Simulation summary

Formula & Symmetry & Case & Method & Remark & Result \\
\hline
Sb atom occupying an Ti site in amorphous Ru50Ti50 & - & mean over sites & r2SCAN & a learned potential made the glass & net Bader charge of Sb -0.18 e; Bader region volume of the Sb atom 19.0 Å3; Sb magmom 0 μ_B; minimum interatomic distance to Sb 2.61 angstrom \\
IrSi & Pnma & added Sb atom, having taken the site of one Si, which it pushed off & r2SCAN & - & Sb Bader charge 0.77 e; μ(Sb) 0 μ_B; relaxation volume 24.4 Å3; shortest antimony-iridium distance 2.57 angstrom; shortest antimony-silicon distance 2.84 angstrom \\
NbSi2 & #180 & Sb atom occupying a Nb lattice site (Sb_Nb) & r2SCAN & - & Sb Bader charge 0.14 e; μ(Sb) 0 μ_B; relaxation volume 11.3 Å3; shortest antimony-silicon distance 2.72 angstrom; shortest antimony-niobium distance 3.23 angstrom \\
argutite (GeO2) & - & As–Sb complex (As_Ge–Sb_Ge), charge 0, atom: Sb with 6 O at 1.91 to 1.97 Å, part of the defect & r2SCAN & - & ground-state q_Bader(Sb) 3.14 e \\
Ta4N5 & I4/m & Sb on N's site, the lowest of the inequivalent sites & r2SCAN & - & Sb Bader charge 0.03 e; μ(Sb) 0 μ_B; relaxation volume 12.8 Å3; shortest antimony-nitrogen distance 2.37 angstrom; shortest antimony-tantalum distance 2.62 angstrom \\
Pd2Si & #189 & Sb atom occupying a Pd lattice site (Sb_Pd), the lowest of the inequivalent sites & r2SCAN & - & Sb Bader charge 0.46 e; μ(Sb) 0 μ_B; relaxation volume 16.4 Å3; shortest antimony-palladium distance 2.60 angstrom; shortest antimony-silicon distance 2.94 angstrom \\